First-principles data

When BNH$_5$Br [Cmc2$_1$, no. 36] is calculated with rev-vdW-DF2, the calculated band gap E$_g$ is 5.06 eV. We ran HSE06+D3 on C$_7$H$_8$Se [P2$_1$, no. 4] and found that its cell volume per atom is 10.9 A^3/atom. When Ti$_3$SbO$_2$ [P$\bar{3}$m1, no. 164] is calculated with PBEsol+DMFT, the largest long-lived d-shell local moment in the paramagnetic state is 0.309 μB, the maximum equal-time d-shell moment is 1.621 μB and the mass enhancement m*/m is 1.377. When Sc$_4$RuCo$_2$Zn [R$\bar{3}$m, no. 166] is calculated with MACE-MPA-0 (machine-learned potential), the elastic constant C$_{44}$ is 60.01 GPa, the Poisson's ratio ν$_H$ in the Hill approximation is 0.294, the polycrystalline longitudinal sound velocity is 5.492 km s⁻¹, the shear sound speed (polycrystalline) is 2.966 km s⁻¹ and the Debye temperature derived from elastic moduli is 387.8 K. We ran mTASK on Ag2ZnSnSTe3 [Cm] and found that its energy at which optical absorption first reaches 10 per micrometre is 1.715 eV, its reflectance R at λ = 589 nm is 23.07 %, its refractive index at 589 nm is 2.667, its k at 589 nm is 0.648, its refractive index at 193 nm is 2.122 and its k at 193 nm is 1.766. When BaInO$_3$ [Pm$\bar{3}$m, no. 221] is calculated with DFT-r2SCAN, the Poisson's ratio ν$_H$ in the Hill approximation is 0.295, the polycrystalline longitudinal sound velocity is 5.336 km s⁻¹, the shear sound speed (polycrystalline) is 2.877 km s⁻¹ and the Debye temperature derived from elastic moduli is 387.1 K. When Ca3ZnO [Pm-3m] (-2% biaxial strain in the (110) plane) is calculated with AM05, the cell volume per atom is 21.1 A^3/atom. When Co2BiO6 [P-31m] is calculated with DFT-HSE06, the maximum local spin moment is 0.273 μB. When Al$_3$Se$_2$S [C2/m, no. 12] (Immm configuration) is calculated with DFT-r2SCAN, the calculated band gap E$_g$ is 0.00 eV. When Sc$_8$AsPBi$_6$ [Immm, no. 71] (-0.5% isotropic strain within the (100) plane) is calculated with DFT-r2SCAN, the electronic density of states near the Fermi level (within about 0.4 eV) is 0.211 states/eV per atom, the strain energy is 0.599 meV per atom and the mean in-plane stress (negative in compression) is -0.675 GPa. We ran DFT-r2SCAN on Zr2AgNiCu2In2 [P-4m2] and found that its ΔE$_f$ is -0.29 eV per atom. We ran DFT-PBEsol on VPd$_4$Au$_3$ [Fmmm, no. 69] and found that its ΔE$_f$ is -0.16 eV per atom. We ran rev-vdW-DF2 on Sb$_6$S$_4$Se$_2$Te$_3$ [Cm, no. 8] (remark: doubtful: the gap is so narrow that the bands may be inverted) and found that its reciprocal of the direction-averaged inverse hole effective mass is 0.303 mₑ. When Ba$_2$CaAs$_2$ [Ibam, no. 72] is calculated with GLLB-SC, the reciprocal of the direction-averaged inverse hole effective mass is 0.439 mₑ. When CH$_6$BF$_4$N$_3$ [R3m, no. 160] (external pressure of 2 GPa) is calculated with GLLB-SC (remark: doubtful), the reciprocal of the direction-averaged inverse hole effective mass is 4.385 mₑ. We ran DFT (LDA) on Nb$_3$CrAl$_2$B$_2$ [P3m1, no. 156] (with the lattice vectors of Nb$_3$CrAl$_2$C$_2$) and found that its calculated band gap E$_g$ is 0.00 eV.